DFT results

formula; symmetry; system; functional; remark; result
o-HfO₂; #29; N at an interstitial site (Nᵢ); r2SCAN; "the spin is unsure; a lower state may be missing"; "N_unpaired (q = +3) 0.0; N_unpaired (q = +2) 1; N_unpaired (q = +1) 0.0; N_unpaired (q = 0) 1; N_unpaired (q = -1) 0.0; N_unpaired (q = -3) 0.0"
bare (100) face of TiN vs. amorphous SiO₂ with 4.1 OH per nm²; -; "initial uptake of (benzene)(1,3-cyclohexadiene)ruthenium after the inhibitor acetic acid (100 Pa; a layer with a one-molecule gap in each cell wherever it stays), at 10 Pa precursor"; transition-state theory on r²SCAN+rVV10 (no better than guessing on published processes); "this method missed its lab check on sticking probabilities; first steps on ideal surfaces, not a film's selectivity; one patch of a glass that a learned potential made; the limits are for a further step that takes 1 s or no time; the slab has a lower form; this approach missed its lab check on selectivity; uptake on SiO2 is rough; uptake on TiN(100) is rough"; "lower-bound estimate of the decadic logarithm of the uptake-rate ratio of TiN(100) to SiO₂ at 150 °C 9.0; lower-bound estimate of the decadic logarithm of the uptake-rate ratio of TiN(100) to SiO₂ at 250 °C 5.2; upper bound of the log10 uptake-rate ratio of TiN(100) to SiO₂ at 150 °C 20.8; upper bound of the log10 uptake-rate ratio of TiN(100) to SiO₂ at 250 °C 19.6"
a-InGaZnO₄; -; "Zn atom (with a share of the trapped electrons; neighbours O at 2.00, 2.02 and 2.05 Å; nearest metal Zn at 2.51 Å; 1.75 Å from the defect) at an O vacancy (charge 0; the missing O was bonded to 1 Ga and 3 Zn; nearest metals Zn at 1.7 Å, Zn at 1.8 Å, Ga at 1.8 Å, Zn at 2.6 Å and In at 3.4 Å)"; LAK ΔSCF on r²SCAN geometries; "not checked against measurements; a learned potential made the glass"; Zn 2p BE shift vs. mean Zn BE of the defect-free film 0.17 eV
gas-phase dissociative ionization e⁻ + In(NHMe)3 → In(NHMe)2 + NHMe⁺ (rearranged) + 2 e⁻; -; -; PBE0-D3(BJ)//ωB97X-D3(BJ); not checked against measurements; thermochemical threshold at 0 K 8.58 eV
Ti at an Ta site in a-Ta₅₀C₂₅N₂₅; -; site-averaged; PBEsol on r²SCAN geometries; "not checked against measurements; a learned potential made the glass"; ΔE_sub, reference: bulk Ti, bulk Ta -0.77 eV
CHOH on CO-precovered Rh(111) (6.0 CO/nm²); -; 1.01 nm² surface supercell; RPBE//rev-vdW-DF2; the same calculation in rev-vdW-DF2 missed its lab check on clean surfaces; "ΔE_f (vs. CH₄(g), H₂O(g), H₂(g)) 1.97 eV; ΔE_ads relative to the clean surface (positive = weaker adsorption) 0.05 eV"
tetragonal (P42/nmc) Hf0.5Zr0.5O2 with Ga on 6.25% of the cation sites and compensating vacancies on 1.56% of the O sites; -; clamped to the polar phase's (111) plane at +3% biaxial strain, in its own lowest orientation, one quasi-random Hf15Zr15Ga2O63 cell; LDA; "the same calculation in r2SCAN+rVV10 missed its lab check; the tetragonal cell is distorted, and is tetragonal only on average"; energy difference with respect to the film in the monoclinic phase 18.4 meV per formula unit
free-standing wz-AlN(112̄0) (bulk space group P6_3mc, thickness of 10 cation layers); -; without adsorbed species; r²SCAN+rVV10; not checked against measurements; "surface energy (mean of both faces) 2.74 J/m²; energy relative to bulk wurtzite (P63mc) 457.1 meV per cation; abs(E_vac(top face) − E_vac(bottom face)) 0.00 eV"
polar orthorhombic (Pca21) Hf0.5Zr0.5O2 with Ce on 6.25% of the cation sites; -; clamped to the polar phase's (001) plane at -2% biaxial strain, in its own lowest orientation, one quasi-random Hf15Zr15Ce2O64 cell; HSE06 on r²SCAN+rVV10 geometries; not checked against measurements; energy referenced to the polar Pca21 film -26.3 meV per formula unit
amorphous Ta₂O₅ surface bearing 4.7 OH groups per nm²; -; "reaction MoCl5 → MoCl4* + Cl* at a full inhibitor layer of acetylacetone (enol) (bound by Hacac + OH* → C5H7O2* + H2O; 3.1 per nm²), 10 Pa gas pressure, 1.27 nm² cell"; transition-state theory on rev-vdW-DF2//r²SCAN+rVV10; "not checked against measurements; a product has no bond to the surface, and might desorb; a surface atom is drawn up, over an unknown barrier; from a constrained structure, not a true saddle; one patch of a glass that a learned potential made; other bonds change too; the product can fall back, so it assumes a further step that takes 1 s; the slab has a lower form; with estimated vibrations"; "log10 of the site-normalized net reaction rate in s⁻¹ at 250 °C, with competing channels neglected 1.8; log10 of the site-normalized net reaction rate in s⁻¹ at 400 °C, with competing channels neglected 1.4; log10 of the site-normalized net reaction rate in s⁻¹ at 550 °C, with competing channels neglected -0.1"
aqueous Si(GeH₃)(OH)₂-GeH₃ + H₃PO₄ reaction (Si–Ge cleavage, SiGe cluster model); -; 3 additional explicit H₂O, etchant at 1 mol L⁻¹, associative reaction path; r²SCAN-D4/SMD//B3LYP-D4; "this method missed its lab check; the change with temperature is unreliable; ωB97M-V's barriers for Ge and SiGe are far above those from measured etch rates"; "base-10 logarithm of the per-bond Eyring rate in s⁻¹ at 80 °C and an etchant concentration of 1 mol L⁻¹ 0.4; base-10 logarithm of the per-bond Eyring rate in s⁻¹ at 160 °C and an etchant concentration of 1 mol L⁻¹ 0.6"
TMS-capped α-cristobalite SiO₂(101) (2.4 OTMS/nm², 2.4 OH/nm²); -; etch step (*O)Si(CH3)3 + COF2(g) → (*O)SiF(CH3)2 + CH3(COF)(g) (COF2 replacing CH3), surface unit cell of 1.63 nm²; transition-state theory on ωB97M-V//r²SCAN+rVV10; "r2SCAN+rVV10 missed its lab check on barriers; the saddle may be that of another motion"; "log10 of the reaction rate per free site (s⁻¹) from the gas at 1 Torr and 25 °C -24.0; log10 of the reaction rate per free site (s⁻¹) from the gas at 1 Torr and 250 °C -13.6; log10 of the reaction rate per free site (s⁻¹) from the gas at 1 Torr and 600 °C -7.9; common logarithm of the elementary-step rate constant in s⁻¹ at 25 °C, referenced to the adsorbed state -18.3; common logarithm of the elementary-step rate constant in s⁻¹ at 250 °C, referenced to the adsorbed state -5.9; common logarithm of the elementary-step rate constant in s⁻¹ at 600 °C, referenced to the adsorbed state 0.7"
gas-phase reaction Ru(C6H6)(cod) → Ru(cod) + C6H6; -; cod: 1,5-cyclooctadiene; CCSD(T)//PBE0-D3(BJ); not checked against measurements; bond dissociation energy at 298 K (as an enthalpy) 273.5 kJ/mol
SiF/RuSi(110), CsCl-type, Ru/Si-terminated surface; -; 0.97 nm² surface supercell; rev-vdW-DF2; "not checked against measurements; lies above a mixture of thinner and denser layers in rev-vdW-DF2"; adsorbate formation energy, averaged over all adsorbates at 6.2/nm², with respect to HF(g), SiH₄(g) and H₂(g) -1.71 eV
4H-SiC(0001̄) that is otherwise covered with H; -; "reaction CH3* → CH2* + H* (decomposition of an adsorbed fragment; the group's H moves to a surface C atom that is two bonds from its site) at two neighbouring top atoms (C-CH3 and bare C), surface cell area 0.98 nm²"; r²SCAN+rVV10; not checked against measurements; energy of reaction -0.18 eV
Cl on O's site in amorphous In-Zn oxide (In:Zn = 1:5); -; at an O site originally bonded to Zn at 1.96 Å, Zn at 1.98 Å, Zn at 2.00 Å, In at 2.23 Å, Fermi level at the conduction band minimum, against ½Cl2 and ½O2; DD-PBE0; "a learned potential made the glass; not checked against measurements; one site in one model"; formation energy at charge +1 1.76 eV
zinc and tungsten co-doped AlN, rocksalt phase, at 6.25% and 2.08% of the cation sites, respectively; -; σ = 0, single SQS configuration, Al₄₄Zn₃WN₄₈; PBEsol; not checked against measurements; lattice parameter a 4.073 Å
dissociation of adsorbed CHCHC(O)CCHC into adsorbed CCHC(O)CCHC and H on Mo(110); -; -; harmonic transition-state theory on r²SCAN+rVV10//rev-vdW-DF2; the same calculation in rev-vdW-DF2 missed its lab check on barriers; "log10 of the forward rate constant in s⁻¹ at 200 °C 4.8; log10 of the forward rate constant in s⁻¹ at 300 °C 6.3; log10 of the forward rate constant in s⁻¹ at 400 °C 7.4; log10 of the backward rate constant in site⁻¹ s⁻¹ at 300 °C and unit coverages 4.0"
gas-phase dissociative ionization e⁻ + GaH3(NHMe2) → GaH2(NHMe2)⁺ + H + 2 e⁻; -; -; CCSD(T)//ωB97X-D3(BJ); not checked against measurements; thermochemical threshold at 0 K 8.94 eV
a-In-Zn-O (cation ratio In:Zn = 1:3); -; "Zn atom (neighbours O at 1.91, 1.94, 1.96 and 1.98 Å; nearest metal Zn at 2.91 Å; 2.41 Å from the defect) at interstitial H (charge +1; as a hydroxyl; nearest metals Zn at 2.4 Å, Zn at 2.4 Å, Zn at 2.5 Å, Zn at 2.9 Å and Zn at 2.9 Å)"; HSE06 ΔSCF on r²SCAN geometries; "not checked against measurements; a learned potential made the glass; without the cell's charged background, about 0.2 eV higher per unit of positive charge"; Zn 2p BE shift vs. mean Zn BE of the defect-free film 0.14 eV
single Zr adatom on L12-Al₃Zr(111) with mixed Al/Zr termination; -; ideal bulk termination; PBEsol + transition-state theory with r²SCAN vibrations; "the same calculation in r2SCAN missed its lab check on pure metals' adatoms; its lowest form is Zr on Al's site plus Al adatom; uses lower magnetic states in which it wasn't relaxed"; "log10[D_defect (cm²/s)] at T = 300 °C -8.4; log10 of the mass-transfer surface diffusivity δ_s·D_s in cm^3/s at 100 °C, stoichiometric composition -54.4; log10 of the mass-transfer surface diffusivity δ_s·D_s in cm^3/s at 300 °C, stoichiometric composition -38.6; log10 of the mass-transfer surface diffusivity δ_s·D_s in cm^3/s at 400 °C, stoichiometric composition -34.3"
gas-phase electron-impact dissociative ionization e + ReI₃ → ReI₂⁺ + I + 2e; -; -; r²SCAN-D4//ωB97X-D3(BJ); not checked against measurements; thermochemical threshold at 0 K 10.51 eV
polar Pca2₁ phase of HfO₂ with 3.12 cat.% Ba and compensating vacancies on 1.56% of O sites; -; fully relaxed, one Hf₃₁BaO₆₃ SQS, lowest unconstrained polarization switching pathway found for 32 f.u.; r2SCAN; not checked against measurements; energy barrier for polarization reversal 59.3 meV per formula unit
the aqueous conversion of [TaO(C3H7NO2)(OH)3(H2O)] (distorted octahedral, singlet, ligand bound by 1 carboxyl O, protonated at amine N) to [TaO(C3H6NO2)(OH)2] (square pyramidal, singlet, ligand bound by 1 amine N and 1 carboxyl O); -; "balanced by liquid water; ligand, in any protonation state: L-alaninate"; r²SCAN-D4/SMD//B3LYP-D4 with no outer waters; not checked against measurements; standard Gibbs free energy change at 25 °C 11.5 kJ/mol